Formula & Case & Method & Remark & Result \\
\hline
fourth intermediate in the aqueous cleavage of the Si-O bond of Si(OSiH3)3-OH (a cluster model of SiO2) by HF with HCl & 3 further explicit waters, etchant at 1 mol/L, its parts already together, associative path; at this point: adduct & B3LYP-D4/C-PCM & - & Si-O distance (bond to the leaving group) 2.044 Å; Si-F distance (new bond) 1.679 Å; angle between the new bond and the bond to the leaving group 179 degrees \\
α-cristobalite SiO2(101) with 4.9 single silanols per nm² & Cl atom (in Cl4W; bonded to W; Cl-W 2.25 Å; one of 2 alike) of the adsorbed product of the step O-H* + WCl5 → O-WCl4* + HCl, coverage 0.61 per nm² & HSE06 ΔSCF on r2SCAN+rVV10 geometries & not checked against measurements; the product may have lower forms; less sure, as electrons probably drifted into a level that the hole pulls down & core-level Cl 2p3/2 binding-energy shift (relative to Cl bonded to H in gaseous HCl) -1.70 eV \\